Calculated properties

formula	space group	functional	wavelength of the dip in R(λ) [nm]	reflectivity at the bottom of the spectral dip [%]
Ca₃Mg₄Rh₄	Immm	r2SCAN	480	53
Ta₄NbRu₅	P4/mmm	r2SCAN	660	51
LuCuAs₂	P4/nmm	r2SCAN	470	36
Ca2Au3Ga	Cm	r2SCAN	560	49
CrRh₄	I4/mmm	r2SCAN	440	70
TiNbMoMn	F4̄3m	r2SCAN	450	52
Cs₃Cd₄F₁₂	Im3̄m	r2SCAN	730	0.0
Y₂Ni	Pnma	r2SCAN	440	43